| formula | system | theory | minimum interatomic distance between O of the adsorbed molecule and Ti of the substrate surface [Å] | z(Mo, precursor) − z(top heavy atom, undisturbed layer) [Å] | net molecular charge in the adsorbed state (Bader partitioning) [e] |
|---|---|---|---|---|---|
| bare (100) face of TiN | Mo(CO)6 adsorbed on a full inhibitor layer of trimethoxy(propyl)silane (bound by Si(nPr)(OMe)3 → SiC5H13O2* + CH3O*; 1.7 per nm²), slab cell with a surface area of 1.78 nm² | r2SCAN+rVV10 | 2.25 | 0.8 | -0.37 |